| Compound | Symmetry | Method | Remark | Magnetic moment [μB/atom] |
|---|---|---|---|---|
| Fe2O3·H2O | P2/c, #13 | r2SCAN+U+rVV10 | - | 0.00 |
| calcium cobalt manganese oxide Ca3CoMnO6 | C2/c, #15 | r2SCAN+U | - | 0.00 |
| Cd2SeS2I2 | Amm2, #38 | HSE06 | - | 0.00 |
| samarium zirconium antimonide Sm3ZrSb5 | P63/mcm, #193 | r²SCAN | 4f moments left out | 0.00 |
| cerium ytterbium hafnium oxide Ce2YbHfO6 | P21/c, #14 | r2SCAN+U | - | 0.20 |
| EuInBS3 | C2/m, #12 | r2SCAN+rVV10 | the magnetic order is undecided | 1.17 |
| potassium gallium chloride K2GaCl5 | C2/c, #15 | r2SCAN+rVV10 | - | 0.00 |
| Cs3FeCl2F4 | P4/mmm, #123 | r²SCAN | - | 0.00 |
| La3SmO6 | P3m1 | r²SCAN | 4f moments left out | 0.00 |
| tantalum rhodium boride TaRhB | Cmcm, #63 | r²SCAN | the magnetic order is undecided | 0.03 |
| manganese ruthenium telluride MnRu2Te | Fm-3m, #225 | r²SCAN | - | 1.23 |
| NbSe2I2 | P-1, #2 | r2SCAN+rVV10 | - | 0.00 |